Q: What does HSE06 hybrid DFT give for a Ga vacancy with added H near the interface of amorphous SiO2 on β-Ga2O3(-201) (depth 2.5 Å in β-Ga₂O₃ (from interface 1)) (remark: one site in one model; this method missed its lab check)?
A: The Fermi contact coupling of 17O at the atom carrying the most spin, charge state -1 is -47.5 MHz.

Task: estimate the HSE06 hybrid DFT result for interstitial oxygen near the interface between amorphous Al₂O₃ and the underlying amorphous In₃GaZn₂O₈ (site in a-Al₂O₃ at 1.5 Å from interface no. 2, bound to 2 O in the +2 state and to 2 Al plus 1 Ga in the -2 state) (remark: one site in one model; its depth differs with its charge; this method missed its lab check).
Answer: Fermi contact coupling of 17O at the atom carrying the most spin, charge state +1 -48.8 MHz

Task: estimate the HSE06 hybrid DFT result for interstitial O near the interface of amorphous HfO2 on amorphous InGaZnO4 (0.7 Å into the amorphous InGaZnO4 from interface 1, bonded to 1 In + 1 O at charge +1, bonded to 1 Ga + 1 In + 1 Zn at charge -2) (remark: one site in one model; the defect moves or rebonds away from this site; its depth differs with its charge; this method missed its lab check).
Answer: Fermi contact coupling of 17O at the atom carrying the most spin, charge state -1 -67.3 MHz